Calculated properties

As measured, P2SiZn (I-42d) has an electronic permittivity of 9.26 (in the basal plane, 300 K, infrared reflectivity) and a refractive index of 3.06 (at 900 nm, in the basal plane, 300 K). We ran PBEsol on chalcopyrite-type P2SiZn (remark: doubtful) and found that its one-third of the trace of the high-frequency dielectric tensor is 10.79 and its mean long-wavelength refractive index is 3.285.
When C5HfNb4 in R-3m (+2.4% biaxial strain in (0001), no Poisson relaxation) is calculated with vdW-DF-C09, the calculated band gap is 0.00 eV.